## reaction of H₂O₂ with GeF(OH)₃ in water to give HF and Ge(OH)₃(OOH), pure water as a continuum only, non-dissociated solutes at 1 mol/L
DLPNO-CCSD(T)/CBS//B3LYP-D4 plus ωB97M-V/SMD solvation results
remark: checked against only a few measurements; the continuum hydrates HF too weakly
ΔG of reaction (25 °C): 38.1 kJ mol⁻¹

## wurtzite-type GaN with scandium substituted on 33.3% of the cation sites, (0001) film, εxx = εyy = -3%, single SQS cell (Ga₃₂Sc₁₆N₄₈)
DFT-PBEsol results
remark: not checked against measurements
thickness coupling coefficient kt²: 1.7 %

## amorphous Ga-Zn oxide (Ga:Zn = 5:1), Ga atom (neighbours O at 1.87, 1.91, 1.96 and 2.02 Å; H at 1.75 Å; nearest metal Ga at 2.95 Å; 1.75 Å from the defect) at an O vacancy holding one H (charge 0; as H on metal; the missing O was bonded to 3 Ga; nearest metals Ga at 1.3 Å, Ga at 1.7 Å, Ga at 2.8 Å, Ga at 3.3 Å and Ga at 3.5 Å)
DFT-r2SCAN results
remark: a learned potential made the glass; this form is never the stable one in HSE06
integrated s spin density within the atom's PAW sphere: 0.041 electrons
atomic p spin population (PAW sphere): 0.041 electrons
net spin of d character in the atom's projector augmented-wave sphere: 0.010 electrons

## layered hexagonal phase of AlN with an indium cation fraction of 16.7%, constrained to stay flat, Al₄₀In₈N₄₈ SQS supercell, one configuration, coherent with wurtzite (0001) at +1% biaxial strain
r2SCAN+rVV10 results
CN_eff(Al): 3.4
mean bond length of aluminum atoms: 1.840 Å
CN_eff(In): 4.0
mean bond length of indium atoms: 2.071 Å
CN_eff(N): 3.3
mean bond length of nitrogen atoms: 1.860 Å

## non-crystalline SiCN hydrogenated to 39 at.% H (cell formula Si₃₆N₂₂C₂₈H₅₄), reaction Si-N + HF → Si-F + H-N of one molecule with one Si-N bond, single typical site: bond length 1.72 Å, Si under attack with 3 N and 1 C neighbors, departing N with 1 H and 2 Si neighbors at 118° and 128° to the bond
r2SCAN on r2SCAN+rVV10 geometries results
remark: barely checked against measurements; the glass is a bond-switching model; other bonds change too; probably about 0.2 eV too low, to judge by coupled cluster on molecules; the highest of 3 saddles; a higher saddle may lie on the way
ETS (vs. free gas + empty glass): 0.79 eV
activation barrier ΔE‡ referenced to the molecule's most stable precursor state at the bond: 1.05 eV

## Si₀.₅Ge₀.₅(100)-(2×1), with one H on each dimer atom, after adsorbing 2.4 HCl per nm², surface area of 1.23 nm² per cell
r2SCAN+rVV10 results
remark: a rebuilt layer, which a real surface needn't reach; one random arrangement of the alloy; this method missed its lab check on level shifts
E_VBM − E_vac of the slab: -5.40 eV
E_CBM − E_vac of the slab: -3.79 eV

## first transition state in the aqueous cleavage of the Si-N bond of Si(NH2)2(OH)-NHSiH3 (a cluster model of silicon nitride) by F⁻, 3 further explicit waters, etchant at 1 mol/L, associative path; at this point: Si-F forms
B3LYP-D4/C-PCM results
Si-N bond distance (bond to the leaving group): 1.725 Å
magnitude of the imaginary vibrational frequency: 79 cm-1
Si-F distance (forming bond): 2.452 Å
angle θ between the incipient bond and the bond to the leaving group (LG): 75 °

## single Cu adatom on Pt(1 ML, pseudomorphic)/Ir(111)
DFT-PBEsol results
remark: the same calculation in r2SCAN+rVV10 missed its lab check on metal adatoms; the added element's arrangement is assumed
Eb of the adatom relative to the free atom (negative = bound): -3.370 eV